Computed values

compound; symmetry; case; method; result; experiment
stannite-type CdCu2SiTe4; -; at p = 2 GPa; PBEsol; "unit-cell edge length a 6.020 angstrom; unit cell dimension c 11.63 angstrom; density 6.127 g/cm3; average nearest-neighbor distance 2.548 angstrom; min. Cd–1NN distance 2.775 angstrom; longest Cd–neighbour distance in the first coordination sphere 2.775 angstrom"; CdCu2SiTe4 (stannite, I-42m) at ambient pressure: a = 6.11, c = 11.811 Å (300 K), density = 5.86 g/cm³ (300 K, X-ray)
O4TaTi; No. 65; -; PBEsol; "unit-cell edge length a 6.619 angstrom; unit cell dimension b 6.748 angstrom; unit cell dimension c 2.984 angstrom; density 7.298 g/cm3; average nearest-neighbor distance 1.997 angstrom; min. Ti–1NN distance 1.988 angstrom"; -
HfN3TiZr; No. 156; -; PBEsol; "unit-cell edge length a 3.136 angstrom; unit cell dimension c 7.640 angstrom; density 9.176 g/cm3; average nearest-neighbor distance 2.190 angstrom"; -
Cr2Cs4O7Rb2; No. 14; -; PBE+U; "unit-cell edge length a 7.133 angstrom; unit cell dimension b 9.918 angstrom; unit cell dimension c 11.95 angstrom; conventional unit cell angle β 123.8 °"; -
PdNi3Ge2Si2; Pm; -; PBE; "unit-cell edge length a 5.409 angstrom; unit cell dimension b 3.436 angstrom; unit cell dimension c 5.910 angstrom; density 7.314 g/cm3; average nearest-neighbor distance 2.349 angstrom; conventional unit cell angle β 90.29 °"; -
SnGeO4; Cmmm; +3% uniaxial strain along [001]; PBE; "unit-cell edge length a 6.441 angstrom; unit cell dimension b 6.592 angstrom; unit cell dimension c 3.176 angstrom; density 6.288 g/cm3; average nearest-neighbor distance 1.954 angstrom; min. Sn–1NN distance 2.073 angstrom"; -
Ge4S3Se; No. 166; at p = 1.5 GPa; PBE; "unit-cell edge length a 3.854 angstrom; unit cell dimension c 37.74 angstrom; density 4.778 g/cm3; average nearest-neighbor distance 2.715 angstrom"; -
Eu5Ga3Pt2; No. 63; -; PBE+U; "unit-cell edge length a 14.11 angstrom; unit cell dimension b 7.471 angstrom; unit cell dimension c 10.82 angstrom"; -